formula  system  functional  remark  reaction threshold energy from thermochemistry at 0 K [eV]
gas-phase dissociative electron attachment e⁻ + SbMe2(OiPr) → SbMe2 + OiPr⁻  -  r2SCAN-D4//ωB97X-D3(BJ)  not checked against measurements  1.18
gas-phase dissociative ionization e⁻ + NbCl4(OiPr) → NbCl3(OiPr)⁺ + Cl + 2 e⁻  -  B2GP-PLYP-D3(BJ)//ωB97X-D3(BJ)  not checked against measurements  10.01
gas-phase dissociative electron attachment e⁻ + MoO2Cl(NMe2) → MoOCl(NMe2)⁻ + O  -  CCSD(T)//ωB97X-D3(BJ)  not checked against measurements; some of this molecule's thresholds have a large triples correction  5.26
the gas-phase dissociative ionization e⁻ + Ir(iPr-amd)(C2H4) → Ir(iPr-amd)⁺ + C2H4 + 2 e⁻  iPr-amd: N,N'-diisopropylacetamidinato  PBE0-D3(BJ)//ωB97X-D3(BJ)  not checked against measurements  8.43
electron-attachment-induced cleavage of vapor-phase ScCl₂(NiPr₂) into neutral ScCl(NiPr₂) and the atomic chlorine anion  -  ωB97M-V//ωB97X-D3(BJ)  not checked against measurements  1.78
gas-phase ion-pair formation e⁻ + Zr(OMe)4(NHMe2) → Zr(OMe)4⁻ + HNMe2⁺ + e⁻  -  r2SCAN-D4//ωB97X-D3(BJ)  not checked against measurements  8.99
gas-phase dissociative electron attachment e⁻ + PMe2(OiPr) → PMe2⁻ + OiPr  -  B2GP-PLYP-D3(BJ)//ωB97X-D3(BJ)  not checked against measurements  3.15
gas-phase dissociative ionization e⁻ + SbCl2(NEt2) → SbCl(NEt2) + Cl⁺ + 2 e⁻  -  ωB97M-V//ωB97X-D3(BJ)  not checked against measurements  16.46
the gas-phase dissociative ionization e⁻ + Ta(NEt)F3 → Ta(NEt)F2⁺ + F + 2 e⁻  -  CCSD(T)//ωB97X-D3(BJ)  not checked against measurements  14.41
gas-phase ion-pair formation e⁻ + PH(NEtMe)2 → PH(NEtMe)⁻ + NEtMe⁺ (rearranged) + e⁻  -  PBE0-D3(BJ)//ωB97X-D3(BJ)  not checked against measurements  7.32
gas-phase dissociative electron attachment e⁻ + ScCl2(NHtBu) → ScCl2⁻ + NHtBu  -  PBE0-D3(BJ)//ωB97X-D3(BJ)  not checked against measurements  2.67
gas-phase dissociative ionization e⁻ + Co(CO)2(NO)(NMe3) → Co(CO)(NO)(NMe3) + CO⁺ + 2 e⁻  -  ωB97M-V//ωB97X-D3(BJ)  not checked against measurements; spin-contaminated  15.27
gas-phase ion-pair formation e⁻ + GaMe2(iPr-amd) → GaMe2⁺ + iPr-amd⁻ + e⁻  iPr-amd: N,N'-diisopropylacetamidinato  PBE0-D3(BJ)//ωB97X-D3(BJ)  not checked against measurements  8.30
gas-phase ion-pair formation e⁻ + Co(NMe2) → Co⁻ + NMe2⁺ (rearranged) + e⁻  -  B2GP-PLYP-D3(BJ)//ωB97X-D3(BJ)  not checked against measurements; a ground state's spin is unsure  6.70
the gas-phase dissociative electron attachment e⁻ + NbF5(thf) → NbF4(thf) + F⁻  thf: tetrahydrofuran  PBE0-D3(BJ)//ωB97X-D3(BJ)  not checked against measurements  2.07
the gas-phase ion-pair formation e⁻ + Sn(OH)(iPr-amd) → Sn(OH)⁻ + iPr-amd⁺ (rearranged) + e⁻  iPr-amd: N,N'-diisopropylacetamidinato  r2SCAN-D4//ωB97X-D3(BJ)  not checked against measurements  8.17
gas-phase dissociative ionization e⁻ + V(O)Et3 → V(O)Et2⁺ + C2H5 + 2 e⁻  -  B2GP-PLYP-D3(BJ)//ωB97X-D3(BJ)  not checked against measurements  8.94
gas-phase dissociative electron attachment e⁻ + La(NMe2)2(OH) → La(NMe2)2 + OH⁻  -  B2GP-PLYP-D3(BJ)//ωB97X-D3(BJ)  not checked against measurements  3.40
gas-phase dissociative electron attachment e⁻ + NbF5(NCMe) → NbF5⁻ + MeCN  NCMe: acetonitrile  r2SCAN-D4//ωB97X-D3(BJ)  not checked against measurements  -0.69
gas-phase dissociative ionization e⁻ + Zr(OMe)4(NHMe2) → Zr(OMe)4 + HNMe2⁺ + 2 e⁻  -  PBE0-D3(BJ)//ωB97X-D3(BJ)  not checked against measurements  8.69
the gas-phase ion-pair formation e⁻ + V(NtBu)Br3 → V(NtBu)Br2⁺ + Br⁻ + e⁻  -  PBE0-D3(BJ)//ωB97X-D3(BJ)  not checked against measurements  7.96
gas-phase dissociative electron attachment e⁻ + AlMe2(NC4H8) → AlMe(NC4H8)⁻ + CH3  ligand: pyrrolidino  CCSD(T)//ωB97X-D3(BJ)  not checked against measurements  2.47
gas-phase dissociative electron attachment e⁻ + Ge(allyl)Cl3 → Ge(allyl)Cl2 + Cl⁻  -  CCSD(T)//ωB97X-D3(BJ)  not checked against measurements  0.48
gas-phase dissociative ionization e⁻ + Fe(CO)4(NMe3) → Fe(CO)3(NMe3)⁺ + CO + 2 e⁻  -  ωB97M-V//ωB97X-D3(BJ)  not checked against measurements; far from the other functionals; the double hybrid and the other functionals disagree; a ground state's spin is unsure  6.88